Calculated properties

With r2SCAN, we obtain for LiMg₄Sb₃ (space group R-3m) a net magnetic moment μ of 0.00 μ_B/atom. With r2SCAN+rVV10, we obtain for NaAgSe (space group Cmcm) a net magnetic moment μ of 0.00 μ_B/atom. With r2SCAN+rVV10, we obtain for KBiS₂ (potassium bismuth disulfide) (space group P2₁/c) a net magnetic moment μ of 0.00 μ_B/atom. Calculations on LiMnN (space group P4/nmm) with r2SCAN yield a net magnetic moment μ of 0.00 μ_B/atom. Calculations on LuGa (space group Cmcm) with r2SCAN yield a net magnetic moment μ of 0.10 μ_B/atom. Calculations on Rb₂PtP₂ (space group Cmcm) with r2SCAN yield a net magnetic moment μ of 0.00 μ_B/atom. With r2SCAN+rVV10, we obtain for marcasite ferrous disulfide a net magnetic moment μ of 0.00 μ_B/atom. With r2SCAN, we obtain for Ca2LaHF6 (space group I4/mmm) a net magnetic moment μ of 0.00 μ_B/atom. With r2SCAN, we obtain for YThP₂ (space group P4/nmm) a net magnetic moment μ of 0.00 μ_B/atom. With r2SCAN, we obtain for ZrRuSn (space group P-62m) a net magnetic moment μ of 0.00 μ_B/atom. Calculations on ThAsN (space group I4/mmm) with r2SCAN yield a net magnetic moment μ of 0.00 μ_B/atom. With r2SCAN, we obtain for Mn₃GaB (space group Pm-3m) a net magnetic moment μ of 1.93 μ_B/atom. Calculations on LiBe₂AlTe₄ (space group I-4) with r2SCAN+rVV10 yield a net magnetic moment μ of 0.00 μ_B/atom. With PBEsol, we obtain for Mg₃NbN (space group P-3m1) a net magnetic moment μ of 0.00 μ_B/atom. With r2SCAN, we obtain for CaIn₇Ga (space group Fmm2) a net magnetic moment μ of 0.00 μ_B/atom. With HSE06, we obtain for HgAl₂S₄ (space group I-4) a net magnetic moment μ of 0.00 μ_B/atom. With r2SCAN, we obtain for TiTaCu₃As₄ (space group P-43m) a net magnetic moment μ of 0.00 μ_B/atom. Calculations on Cs4Ag3Cl3 (space group R-3m) with vdW-DF-cx yield a net magnetic moment μ of 0.00 μ_B/atom. Calculations on Sc₃ZnC₄ (space group Immm) with PBE yield a net magnetic moment μ of 0.00 μ_B/atom. With r2SCAN, we obtain for TaPt₂ (space group Cmcm) a net magnetic moment μ of 0.00 μ_B/atom. Calculations on KPb₃SbTe₅ (space group R3m) with r2SCAN+rVV10 yield a net magnetic moment μ of 0.00 μ_B/atom. With r2SCAN+rVV10, we obtain for K₂PbSnSb₂ (space group P3m1) a net magnetic moment μ of 0.00 μ_B/atom. Calculations on K₂Ge₃O₇ (space group P-42₁m) with r2SCAN+rVV10 yield a net magnetic moment μ of 0.00 μ_B/atom. With PBEsol, we obtain for TiNb₄In (space group Cmmm) a net magnetic moment μ of 0.00 μ_B/atom. With r2SCAN, we obtain for YbAg₅ (space group P6₃mc) a net magnetic moment μ of 0.00 μ_B/atom. With r2SCAN, we obtain for Ni₂Po₂Br (space group R-3m) a net magnetic moment μ of 0.00 μ_B/atom. Calculations on Cs₃Sn₂Br₉ (space group P3m1) with r2SCAN+rVV10 yield a net magnetic moment μ of 0.00 μ_B/atom. With r2SCANh, we obtain for Re2B (space group P-3m1) a net magnetic moment μ of 0.00 μ_B/atom. With r2SCAN, we obtain for NaPH₂ (sodium phosphanide) (space group Imm2) a net magnetic moment μ of 0.00 μ_B/atom. Calculations on CaCu₂As₂ (space group C2/m) with r2SCAN yield a net magnetic moment μ of 0.00 μ_B/atom. With r2SCAN, we obtain for LaNi₂Rh₂Sn (space group Cmmm) a net magnetic moment μ of 0.00 μ_B/atom. With r2SCAN+rVV10, we obtain for HfSe3 (space group P21/m) a net magnetic moment μ of 0.00 μ_B/atom.